Calculated properties

[r²SCAN+rVV10] Tl₂MnSnSe₄ (thallium manganese tin selenide) in I4̄2m: cell volume per atom = 27.2 Å³ per atom